Formula & Symmetry & System & Functional & Specific surface energy [J/m^2] \\
\hline
Sc$_{4}$BeB$_{3}$O$_{2}$ & P-6m2, No. 187 & (10-13) slab & r²SCAN & 1.91 \\